Simulation summary

When complex of one oxygen vacancy and 2 hydrogen atoms near the a-HfO2/a-In2O3 interface (a-In2O3 side of interface 1, d = 2.4 Å) is calculated with HISS (remark: one site in one model; shallow levels aren't counted; the passivant doesn't stay bonded at the defect; a nearby site is lower; a lower state of another sort isn't counted), the stable charge state at the a-In2O3 VBM is 4 e and the stable charge state at the CBM of amorphous In2O3 is 2 e.